First-principles data

| formula | system | functional | remark | result |
|---|---|---|---|---|
| reconstructed bare β-Ga2O3(010) after substitution of F for O (2.9 O sites per nm², 2 F per site) | 1.37 nm² surface cell | r²SCAN+rVV10 | a rebuilt layer, which a real surface needn't reach; from a provisional projection | initial-state average ICOHP of the back bonds to O left unbroken, for surface Ga that gains 2 added F neighbours -5.50 eV; post-modification mean ICOHP of surviving back bonds to O at surface Ga bonded to 2 added F -4.71 eV |
| initially bare α-quartz SiO2(0001), closed by siloxane bridges, after replacing 2.8 O per nm² by 2 F each | 1.44 nm² cell | r²SCAN+rVV10 | a rebuilt layer, which a real surface needn't reach; from a provisional projection | average ICOHP of uncleaved silicon–oxygen back bonds before the surface is modified (raised surface Si with 1 added F attached) -9.12 eV; avg. intact Si-O back-bond ICOHP (after modification, lifted surface Si bonded to 1 added F) -9.12 eV |
| hydroxylated m-ZrO2(-111) (4.5 bridging OH nm⁻²) after exchange of 3.0 OH nm⁻² for Br | 1.33 nm² surface cell | r²SCAN+rVV10 | from a provisional projection | initial-state average ICOHP of the back bonds to O left unbroken, for surface Zr that gains 1 added Br neighbours -3.92 eV; post-modification mean ICOHP of surviving back bonds to O at surface Zr bonded to 1 added Br -4.05 eV |
| rearranged model of OH-containing a-InGaZnO4 with HCl adsorbed at an areal density of 5.2 nm⁻² | 1.16 nm² surface cell | r²SCAN+rVV10 | a rebuilt layer, which a real surface needn't reach; from a provisional projection; one patch of a glass that a learned potential made | initial-state average ICOHP of the back bonds to O left unbroken, for surface Zn that gains 1 added Cl neighbours -1.83 eV; post-modification mean ICOHP of surviving back bonds to O at surface Zn bonded to 1 added Cl -1.69 eV |
| α-Al2O3(0001) (initially bare) at a coverage of 10.2 HF/nm² | 1.37 nm² surface cell | r²SCAN+rVV10 | a rebuilt layer, which a real surface needn't reach; from a provisional projection | initial-state average ICOHP of the back bonds to O left unbroken, for surface Al that gains 1 added F neighbours -4.93 eV; post-modification mean ICOHP of surviving back bonds to O at surface Al bonded to 1 added F -4.94 eV |
| HfO2 (amorphous, initially bare) after HCl adsorption to a surface coverage of 15.1 per square nanometer | 1.20 nm² surface cell | r²SCAN+rVV10 | a rebuilt layer, which a real surface needn't reach; from a provisional projection; one patch of a glass that a learned potential made | average ICOHP of uncleaved hafnium–oxygen back bonds before the surface is modified (raised surface Hf with 5 added Cl attached) -5.64 eV; avg. intact Hf-O back-bond ICOHP (after modification, lifted surface Hf bonded to 5 added Cl) -4.28 eV |
| wurtzite ZnO(10-10) (initially clean) at a coverage of 0.7 HF/nm² | 1.34 nm² surface cell | r²SCAN+rVV10 | from a provisional projection | initial-state average ICOHP of the back bonds to O left unbroken, for surface Zn that gains 1 added F neighbours -2.41 eV; post-modification mean ICOHP of surviving back bonds to O at surface Zn bonded to 1 added F -1.95 eV |
| hydroxylated bixbyite In2O3 (111) surface, bridging OH density 3.4 nm⁻², following replacement of 3.4 OH nm⁻² by F | 1.78 nm² surface cell | r²SCAN+rVV10 | from a provisional projection | initial-state average ICOHP of the back bonds to O left unbroken, for surface In that gains 1 added F neighbours -3.45 eV; post-modification mean ICOHP of surviving back bonds to O at surface In bonded to 1 added F -3.51 eV |
| TiN(111), with a full layer of O in the places of the next N, after adsorbing 9.7 Cl per nm² | 0.93 nm² surface cell | r²SCAN+rVV10 | a rebuilt layer, which a real surface needn't reach; from a provisional projection | average ICOHP of uncleaved titanium–oxygen back bonds before the surface is modified (raised surface Ti with 3 added Cl attached) -4.21 eV; avg. intact Ti-O back-bond ICOHP (after modification, lifted surface Ti bonded to 3 added Cl) -5.73 eV |
| hydroxylated rutile SnO2(110), with 4.7 terminal OH and 4.7 bridging OH per nm², after replacing 2.3 OH per nm² by Cl | 1.29 nm² surface cell | r²SCAN+rVV10 | from a provisional projection; sensitive to the slab's thickness | initial-state average ICOHP of the back bonds to O left unbroken, for surface Sn that gains 1 added Cl neighbours -4.54 eV; post-modification mean ICOHP of surviving back bonds to O at surface Sn bonded to 1 added Cl -4.53 eV |
| hydroxylated anatase TiO2(001), with 4.7 terminal OH per nm², after replacing 0.8 OH per nm² by Br | 1.28 nm² surface cell | r²SCAN+rVV10 | a rebuilt layer, which a real surface needn't reach; from a provisional projection | initial-state average ICOHP of the back bonds to O left unbroken, for surface Ti that gains 1 added Br neighbours -3.85 eV; post-modification mean ICOHP of surviving back bonds to O at surface Ti bonded to 1 added Br -4.14 eV |
| initially bare NiO(100) after substitution of 2.9 O per nm², each by 2 Cl | 1.38 nm² surface cell | r²SCAN+rVV10 | a rebuilt layer, which a real surface needn't reach; from a provisional projection | average ICOHP of uncleaved nickel–oxygen back bonds before the surface is modified (raised surface Ni with 4 added Cl attached) -1.80 eV; avg. intact Ni-O back-bond ICOHP (after modification, lifted surface Ni bonded to 4 added Cl) -2.09 eV |
| initially bare MgO(100), after adsorbing 11.4 HBr per nm² | 1.41 nm² cell | r²SCAN+rVV10 | a rebuilt layer, which a real surface needn't reach; from a provisional projection | initial-state average ICOHP of the back bonds to O left unbroken, for surface Mg that gains 1 added Br neighbours -1.38 eV; post-modification mean ICOHP of surviving back bonds to O at surface Mg bonded to 1 added Br -1.34 eV |
| a rearranged form of hydroxylated hexagonal La2O3(0001), with OH, after replacing 7.5 OH per nm² by Br | 1.20 nm² cell | r²SCAN+rVV10 | a rebuilt layer, which a real surface needn't reach; from a provisional projection | initial-state average ICOHP of the back bonds to O left unbroken, for surface La that gains 2 added Br neighbours -3.27 eV; post-modification mean ICOHP of surviving back bonds to O at surface La bonded to 2 added Br -4.13 eV |
| α-MoO3(010) (initially bare) at a coverage of 5.4 HF/nm² | 1.29 nm² surface cell | r²SCAN+rVV10 | a rebuilt layer, which a real surface needn't reach; from a provisional projection; the slab may be too thin | initial-state average ICOHP of the back bonds to O left unbroken, for surface Mo that gains 1 added F neighbours -5.58 eV; post-modification mean ICOHP of surviving back bonds to O at surface Mo bonded to 1 added F -6.75 eV |